Computed values

1. a shorted capacitor of polar (Pca21) Hf0.5Zr0.5O2 (111) between Ru(0001) electrodes, 6 cation planes thick, ordered alloy, hcp Ru strained to fit the film, abrupt single-domain model, polarization counted from cubic fluorite, with La in place of all the outermost cations and 1/2 O removed for each outermost cation at its top interface, polarized toward the top interface, at the interface that the polarization points toward: r2SCAN+rVV10 (remark: not checked against measurements; the film reconstructed here) density of atomic contacts across the interface between film-side O and electrode-side Ru 6.6 per nm², closest O(film)···Ru(electrode) contact 2.06 angstrom, interatomic distance averaged over O(film)···Ru(electrode) contacts 2.16 angstrom, density of atomic contacts across the interface between film-side La and electrode-side Ru 39.8 per nm², closest La(film)···Ru(electrode) contact 3.03 angstrom, interatomic distance averaged over La(film)···Ru(electrode) contacts 3.69 angstrom
2. tetragonal-phase (P4mm) PbTiO₃(001) with RuO₂-terminated SrRuO₃(001) top and bottom contacts shorted together, 25 cation planes thick, ending in PbO, cubic perovskite SrRuO3 strained to fit the film, abrupt single-domain model, at the interface that the polarization points toward: r2SCAN+rVV10 (remark: not checked against measurements) density of atomic contacts across the interface between film-side O and electrode-side Ru 6.6 per nm², closest O(film)···Ru(electrode) contact 2.12 angstrom, interatomic distance averaged over O(film)···Ru(electrode) contacts 2.12 angstrom, density of atomic contacts across the interface between film-side Pb and electrode-side O 26.6 per nm², closest Pb(film)···O(electrode) contact 2.53 angstrom, interatomic distance averaged over Pb(film)···O(electrode) contacts 2.53 angstrom
3. tetragonal-phase (P4mm) BaTiO₃(001) with RuO₂-terminated SrRuO₃(001) top and bottom contacts shorted together, 17 cation planes thick, ending in BaO, cubic perovskite SrRuO3 strained to fit the film, abrupt single-domain model, with Pb in place of all the outermost cations at its top interface, polarized toward the top interface, at the interface that the polarization points away from: r2SCAN+rVV10 (remark: not checked against measurements) density of atomic contacts across the interface between film-side O and electrode-side Ru 6.4 per nm², closest O(film)···Ru(electrode) contact 1.97 angstrom, interatomic distance averaged over O(film)···Ru(electrode) contacts 1.97 angstrom, density of atomic contacts across the interface between film-side Ba and electrode-side O 25.4 per nm², closest Ba(film)···O(electrode) contact 2.89 angstrom, interatomic distance averaged over Ba(film)···O(electrode) contacts 2.89 angstrom
4. zero-bias (short-circuit) capacitor with Ru(0001) contacts on both sides of a P21/c ZrO₂(001) layer, 8 cation planes thick, clamped to the polar phase's lattice, twofold axis a along the polar phase's long axis, hcp Ru strained to fit the film, abrupt single-domain model, at the wider of its two interfaces: r2SCAN+rVV10 (remark: not checked against measurements; the electrode is strained by up to 5.5%) density of atomic contacts across the interface between film-side O and electrode-side Ru 11.3 per nm², closest O(film)···Ru(electrode) contact 2.11 angstrom, interatomic distance averaged over O(film)···Ru(electrode) contacts 2.18 angstrom, density of atomic contacts across the interface between film-side Zr and electrode-side Ru 26.3 per nm², closest Zr(film)···Ru(electrode) contact 2.89 angstrom, interatomic distance averaged over Zr(film)···Ru(electrode) contacts 3.32 angstrom